Within HSE06, ordered In$_{0.375}$Ga$_{0.625}$P$_{0.25}$As$_{0.75}$ (space group No. 160) (at 3 GPa) is found to have an average volume per atom of 23.4 Å³ per atom.
Pd4AuSn (space group C2/m) was studied in PBEsol, where its average volume per atom equals 15.7 Å³ per atom.
Cu$_{3}$SbTe$_{4}$ (space group No. 215) was studied in r²SCAN+D4, where its average volume per atom equals 27.5 Å³ per atom.
Within r2SCAN, InZnRu$_{6}$V$_{4}$ (space group No. 139) is found to have an average volume per atom of 13.9 Å³ per atom.